Computed values

Compound & Symmetry & Case & Method & Remark & Result & experimental value \\
\hline
La$_5$CS$_4$ & I4/m & (0 0 1)-oriented surface & DFT (r2SCAN) & on (001) & activation barrier E$_a$ for dissociative adsorption of N$_2$(g) calculated with the r2SCAN functional 0.00 eV & - \\
Cu$_2$CdSnTe$_2$S$_2$ & Fmm2 & - & hybrid DFT (HSE06) & - & p-type Fermi surface complexity factor calculated with the HSE06 hybrid functional 1.1; m$_h$* in the lightest direction (HSE06) 0.20 m_e; maximum effective mass of holes over all directions with the HSE06 hybrid functional 1.87 m_e; minimum vertical separation between the two highest valence bands near the VBM (HSE06) 0.20 eV; assured hole Fermi surface complexity factor (HSE06) 1.1; assured DOS mass m$_d$* for holes from HSE06 0.47 m_e & - \\
EuGd$_2$BeO$_5$ & P2$_1$/c & - & DFT (r2SCAN) & - & G-modulus 80 GPa; E 203 GPa & - \\
Ca4CoO6 & R-3c & - & DFT (r2SCAN) & - & calculated density 3.96 g cm⁻³; energy above the lowest-energy combination of other phases 6 meV/atom; cohesive energy per atom 5.41 eV per atom & - \\
BiInSe$_3$ & R3m & - & vdW-DF-cx & - & total magnetic moment per atom 0.00 μB per atom & - \\
YZrNi$_2$ & P2$_1$/m & - & DFT (r2SCAN) & - & elongation of the equilibrium crystal shape 1.17; flatness of the crystal's equilibrium form 1.03; Wulff area ratio A$_{hkl}$/A$_{total}$ for the dominant form 21 %; area-weighted mean surface energy from the Wulff construction 1.48 J/m^2; energy of formation for a particle 5 nanometres in size -0.190 eV per atom; sphericity of the Wulff shape 0.93 & - \\
Rb$_2$Sn$_3$O$_7$ & P$\bar{1}$ & - & DFT (r2SCAN) & - & self-trapped hole (STH) binding energy 0.89 eV; hole polaron level depth (ε$_{pol}$ − E$_{VBM}$) 1.99 eV; O-site self-trapped hole (STH) level above the valence band edge 1.99 eV & - \\
CsTaWO$_6$ & Imma & - & r2SCAN+rVV10 & - & E$_{form}$ -2.77 eV per atom & - \\
ScFe4Si2 & Pnnm & (121) surface & DFT (r2SCAN) & - & specific surface energy 2.16 J/m^2 & - \\
Ti$_2$SiC MAX phase & - & dilute Hg impurity & DFT (PBEsol) & - & enthalpy of solution of Hg substituting for Si 0.90 eV; ΔH$_{sol}$(Hg on Si site) at saturation 0.90 eV; volume change per Hg atom substituting for Si 8.3 Å^3 & - \\
sodium hexafluoroantimonate(V) & Fm$\bar{3}$m & - & r2SCAN+rVV10 & - & incompressibility 28 GPa & - \\
zinc iodate & P2$_1$ & - & derived from a search for surface states (r2SCAN) & - & surface-to-bulk band gap ratio (semilocal DFT) 99 % & - \\
cubic ruthenium(VIII) oxide & - & vacancy on the O sublattice (V$_{O}$) & r2SCAN+rVV10, against HSE06's band edges & - & donor ionization energy ΔE$_D$ from the conduction band edge 0.87 eV; depth of the defect's deepest level from the nearer band edge 0.87 eV & - \\
Mn$_5$Fe & P$\bar{3}$m1 & - & DFT (r2SCAN) & - & calculated density 6.72 g cm⁻³; energy above the lowest-energy combination of other phases 80 meV/atom; cohesive energy per atom 3.39 eV per atom; N(E$_F$) 0.40 per eV per atom & - \\
Ti$_2$GeO$_6$ & Ibam & - & r2SCAN+U & - & volume 17.5 Å³ per atom & - \\
BaTe2O6 & Cmcm & - & DFT (r2SCAN) & - & elongation of the equilibrium crystal shape 1.23; flatness of the crystal's equilibrium form 1.163; Wulff area ratio A$_{hkl}$/A$_{total}$ for the dominant form 39 %; area-weighted mean surface energy from the Wulff construction 0.71 J/m^2; energy of formation for a particle 5 nanometres in size -1.595 eV per atom; sphericity of the Wulff shape 0.92 & - \\
CrMo7S16 & P-6m2 & - & r2SCAN+rVV10 & - & volume 17.9 Å³ per atom & - \\
SrCu$_2$GeS$_4$ & I$\bar{4}$2m & - & DFT (r2SCAN) & - & calculated density 4.23 g cm⁻³; energy above the lowest-energy combination of other phases 48 meV/atom; cohesive energy per atom 4.04 eV per atom & SrCu2GeS4 (trigonal): density = 4.12 g/cm³ (calculated from X-ray cell) \\
margarosanite (Ca$_2$PbSi$_3$O$_9$) & - & - & DFT (r2SCAN) & - & incompressibility 71 GPa & - \\
RuPd$_{15}$B$_8$ & Cm & - & DFT (r2SCAN) & - & E$_{form}$ -0.26 eV per atom & - \\
V8C7 & P4332 & interstitial He & DFT (r2SCAN) & - & interstitial helium binding energy -2.87 eV; effective volume of one added helium atom 6.1 Å^3; net cell magnetic moment change ΔM for one added He atom 0.00 μB & - \\
Ti$_2$CSb & P6$_3$/mmc & (10$\bar{1}$3)-oriented surface & DFT (r2SCAN) & - & specific surface energy 1.38 J/m^2 & - \\
MgHf$_5$N$_6$ & C2/m & - & r2SCAN, for its lowest face & - & E$_{surf}$ 1.64 J/m^2; work function 1.83 eV & - \\
Zr$_3$TaC$_4$ & Pm$\bar{3}$m & - & DFT (r2SCAN) & - & calculated density 8.35 g cm⁻³; energy above the lowest-energy combination of other phases 26 meV/atom; cohesive energy per atom 7.87 eV per atom; N(E$_F$) 0.20 per eV per atom & - \\
cadmium diarsenide & I4$_1$22 & - & DFT (r2SCAN) & - & calculated density 5.71 g cm⁻³; energy above the lowest-energy combination of other phases -31 meV/atom; cohesive energy per atom 2.42 eV per atom & density = 5.86 g/cm³ (293 K) \\
Ti3Pd7 & P4/mmm & (110) surface & DFT (r2SCAN) & - & specific surface energy 1.61 J/m^2 & - \\
stannite-type CZGS & - & - & hybrid DFT (HSE06) & - & calculated smallest direct band-gap energy E$_g$,dir 1.64 eV & band gap = 2.25 eV (stannite, 300 K, direct) \\
SrLaMnNbO$_6$ & Pc & - & hybrid DFT (HSE06) & - & calculated smallest direct band-gap energy E$_g$,dir 3.56 eV; calculated density 5.93 g cm⁻³; energy above the lowest-energy combination of other phases -10 meV/atom & - \\
Ag$_2$MgSnS$_4$ & I$\bar{4}$2m & - & r2SCAN+rVV10 & - & G-modulus 14 GPa; E 38 GPa & - \\
RuPt$_{15}$Si$_8$ & F$\bar{4}$3m & - & DFT (r2SCAN) & - & calculated density 14.73 g cm⁻³; energy above the lowest-energy combination of other phases -27 meV/atom; cohesive energy per atom 6.14 eV per atom; N(E$_F$) 0.22 per eV per atom & - \\
Sc$_7$NbN$_8$ & Fm$\bar{3}$m & - & DFT (r2SCAN) & - & total magnetic moment per atom 0.00 μB per atom & - \\
Zr3SnO8 & P1 & - & DFT (r2SCAN) & - & ion-clamped dielectric constant (r²SCAN) 4.70 & - \\